{"compound": "bcc lithium", "system": "-1.6% equibiaxial strain in (001)", "method": "DFT (PBEsol)", "calculated electronic band gap [eV]": 0.00, "experimental value": "unstrained Li (bcc, Im-3m): band gap 0 eV (a metal, no gap)"}
{"compound": "antifluorite magnesium silicide", "system": "uniaxial strain ε = -0.75% along [110]", "method": "GW (G₀W₀@PBE)", "calculated electronic band gap [eV]": 0.50, "experimental value": "unstrained Mg2Si (antifluorite, Fm-3m): band gap 0.77 eV (0 K)"}
{"compound": "zinc-blende ZnSe", "space_group": "F-43m", "system": "at 1 GPa", "method": "GW (G₀W₀@PBEsol)", "calculated electronic band gap [eV]": 2.41, "experimental value": "ZnSe (F-43m) at ambient pressure: band gap 2.7 eV (bulk)"}
{"compound": "tetragonal diplatinum silicide", "system": "+1% biaxial strain in (001), no Poisson relaxation", "method": "DFT (PBE)", "calculated electronic band gap [eV]": 0.00}
{"compound": "wurtzite aluminum nitride", "space_group": "P63mc", "system": "+3% equibiaxial strain in (0001)", "method": "HSE06@PBE", "calculated electronic band gap [eV]": 4.88, "experimental value": "unstrained AlN (2H, P63mc): band gap 6.2 eV (direct)"}
{"compound": "NiRuZrSi2", "space_group": "I-4m2", "method": "AM05", "calculated electronic band gap [eV]": 0.00}
{"compound": "Hg2MgTe3", "space_group": "P3m1", "method": "DFT (PBE)", "calculated electronic band gap [eV]": 0.00}
{"compound": "IrLu", "space_group": "Pm-3m", "system": "constrained to the ScIr lattice", "method": "HSE06 hybrid DFT", "calculated electronic band gap [eV]": 0.00}
{"compound": "α-quartz silica", "system": "-1.5% equibiaxial strain in (0001)", "method": "HSE06@PBE", "calculated electronic band gap [eV]": 7.76, "experimental value": "unstrained SiO2 (α-quartz, P3121): band gap 8.9 eV"}
{"compound": "AlBNP", "space_group": "P3m1", "system": "uniaxial strain ε = +1% along [11-20]", "method": "DFT (PBE)", "calculated electronic band gap [eV]": 1.23}
{"compound": "Sr2SO", "space_group": "P4/mmm", "method": "LAK", "calculated electronic band gap [eV]": 2.71}
{"compound": "Al2AsSb", "space_group": "P-4m2", "system": "+1.5% biaxial strain in the (001) plane", "method": "PBE+D3(BJ)", "calculated electronic band gap [eV]": 0.69}
{"compound": "O3-ScNaO2", "method": "DFT (PBEsol)", "calculated electronic band gap [eV]": 3.99}
{"compound": "rubidium hydride", "space_group": "Fm-3m", "system": "constrained to the KH lattice", "method": "GW (G₀W₀@PBE)", "calculated electronic band gap [eV]": 4.93}
{"compound": "CsO3Br", "space_group": "R3m", "method": "r2SCAN meta-GGA", "calculated electronic band gap [eV]": 4.48}
{"compound": "TiAlRu2", "space_group": "P4/mmm", "method": "DFT (PBEsol)", "calculated electronic band gap [eV]": 0.00}